[r2SCAN+rVV10] Ba3In2Sb4 in #15: calculated minimum direct band gap with spin-orbit coupling = 0.69 eV
[r2SCAN meta-GGA] Sr3HgPtO6 in #167: calculated minimum direct band gap with spin-orbit coupling = 1.48 eV
[r2SCAN meta-GGA] RbHgRhF6 in #149: calculated minimum direct band gap with spin-orbit coupling = 1.96 eV
[r2SCAN meta-GGA] K2ZnSnF6 in R-3: calculated minimum direct band gap with spin-orbit coupling = 4.04 eV
[r2SCAN meta-GGA] KVO2(IO3)2 in P21/c: calculated minimum direct band gap with spin-orbit coupling = 3.06 eV
[r2SCAN+rVV10] MgScInI6 in #149: calculated minimum direct band gap with spin-orbit coupling = 1.71 eV
[r2SCAN+rVV10] Rb2Cd3Sn2S8 in #2: calculated minimum direct band gap with spin-orbit coupling = 2.35 eV
[r2SCAN+rVV10] Tl3ThSb3Se8 in #166: calculated minimum direct band gap with spin-orbit coupling = 0.21 eV
[r2SCAN meta-GGA] Na3AgHf2Se6 in #12: calculated minimum direct band gap with spin-orbit coupling = 1.52 eV
[r2SCAN meta-GGA] IrPS in #29: calculated minimum direct band gap with spin-orbit coupling = 2.52 eV
[r2SCAN+rVV10] RbSnS4 in P21/c: calculated minimum direct band gap with spin-orbit coupling = 1.79 eV
[r2SCAN meta-GGA] Li4ScSbO6 in C2: calculated minimum direct band gap with spin-orbit coupling = 4.65 eV
[r2SCAN+rVV10] Cs6Au2IBr3 in #12: calculated minimum direct band gap with spin-orbit coupling = 3.45 eV
[r2SCAN+rVV10] RbYI4 in #15: calculated minimum direct band gap with spin-orbit coupling = 3.30 eV
[r2SCAN+rVV10] CuAuAl2Te4 in Pmn21: calculated minimum direct band gap with spin-orbit coupling = 0.90 eV
[r2SCAN meta-GGA] Ba2Pb3O8 in #12: calculated minimum direct band gap with spin-orbit coupling = 1.92 eV